Simulation summary

With ωB97M-V//r2SCAN+rVV10, we obtain for (1-ethyl-1,4-cyclohexadiene)(ethylbenzene)ruthenium adsorbed on (101) surface of α-cristobalite SiO2 with 4.9 Si–H bonds per nm² (surface cell area 1.63 nm²) (remark: not checked against measurements) a molecular adsorption energy (negative if bound) of -0.75 eV.

Calculations on (1-ethyl-1,4-cyclohexadiene)(ethylbenzene)ruthenium adsorbed on TiN(111) + 1 ML O (next-layer N sites) + 1/3 ML H (on O) (surface cell area 0.93 nm²) with rev-vdW-DF2//r2SCAN+rVV10 (remark: not checked against measurements; crowded by its periodic images) yield a molecular adsorption energy (negative if bound) of -1.22 eV.

Calculations on (cyclopentadienyl)tris(dimethylamido)hafnium adsorbed on ruthenium (0001) surface with an ordered (2×2) oxygen adlayer in hcp hollows at 1/4 monolayer coverage (surface cell area 1.01 nm²) with r2SCAN+rVV10 (remark: not checked against measurements; crowded by its periodic images; the adsorbed molecule has a nearly broken bond) yield a molecular adsorption energy (negative if bound) of -2.56 eV.

Calculations on (cyclopentadienyl)tris(dimethylamido)zirconium adsorbed on a full inhibitor layer of (dimethylamino)trimethylsilane (bound by SiMe3(NMe2) → SiC5H14N* + ½ H2; 2.0 per nm²) on bare W(110) slab (surface cell area 1.48 nm²) with rev-vdW-DF2//r2SCAN+rVV10 (remark: not checked against measurements) yield a molecular adsorption energy (negative if bound) of -0.67 eV.

Calculations on MoF6 adsorbed on β-Si3N4(0001) with Cl and NH coverages of 6.0 and 6.0 nm⁻² (surface cell area 1.50 nm²) with rev-vdW-DF2//r2SCAN+rVV10 (remark: not checked against measurements) yield a molecular adsorption energy (negative if bound) of -0.19 eV.

Calculations on bis(ethylcyclopentadienyl)ruthenium adsorbed on a full inhibitor layer of aniline (bound by aniline → aniline*; 3.3 per nm²), less one molecule per cell, on amorphous HfO2 surface with 6.7 F atoms per nm² (surface cell area 1.19 nm²) with rev-vdW-DF2//r2SCAN+rVV10 (remark: not checked against measurements; one patch of a glass that a learned potential made; the slab has a lower form) yield a molecular adsorption energy (negative if bound) of -0.97 eV.

Calculations on MoCl5 adsorbed on a full inhibitor layer of benzoic acid (bound by PhCOOH → C7H5O2* + ½ H2; 2.0 per nm²) on bare Mo(110) slab (surface cell area 1.54 nm²) with r2SCAN+rVV10 (remark: not checked against measurements) yield a molecular adsorption energy (negative if bound) of -2.46 eV.

Calculations on bis(ethylcyclopentadienyl)ruthenium adsorbed on a full inhibitor layer of butyltrihydroxysilane (bound by Si(nBu)(OH)3 → SiC4H11O3* + ½ H2; 5.4 per nm²), less one molecule per cell, on bare Cu(111) slab (surface cell area 1.48 nm²) with rev-vdW-DF2//r2SCAN+rVV10 (remark: not checked against measurements; the reference layer relaxed to a lower form) yield a molecular adsorption energy (negative if bound) of -0.48 eV.